DFT results

Task: estimate the DFT (r2SCAN) result for Al₅RhMg in P4/mmm, #123.
Answer: states at the Fermi level 0.31 per eV per atom

Task: estimate the DFT (r2SCAN) result for Sr₂Na in I4/mmm, #139.
Answer: states at the Fermi level 0.75 per eV per atom

Task: estimate the DFT (r2SCAN) result for Zn₂Zr₆Hf in P-1, #2.
Answer: states at the Fermi level 1.02 per eV per atom

Task: estimate the DFT (r2SCAN) result for PdNi₉Fe₂ in P4/mmm, #123.
Answer: states at the Fermi level 0.69 per eV per atom